Calculated properties

We ran SCAN on the neutral $\mathrm{V_{Li}}$ defect in trigonal NaLiBe$_{2}$P$_{2}$ (space group P-3m1, No. 164) (supercell of 54 atoms) and found that its calculated widest gap near the Fermi level is 1.906 eV and its calculated gap between filled and empty levels is 0.000 eV. When Sr3GeO5 (space group P-43m) is calculated with HISS, the calculated widest gap near the Fermi level is 4.554 eV and the calculated gap between filled and empty levels is 4.554 eV. We ran HSE06 on the $\mathrm{Br_{S}}$ defect (next to 1 Cu and 3 Sc) in rhombohedral YSc$_{4}$CuS$_{8}$ (space group R3m, No. 160) (substitution level 1/16) and found that its calculated widest gap near the Fermi level is 2.025 eV and its calculated gap between filled and empty levels is 0.000 eV. When the $\mathrm{O_{N}}$ defect (next to 5 Sc and 1 Y) in tetragonal Y$_{2}$Sc$_{3}$In$_{2}$N$_{7}$ (space group I4mm, No. 107) (doped with 7.14% oxygen) is calculated with HSE06 (remark: doubtful), the calculated widest gap near the Fermi level is 0.814 eV.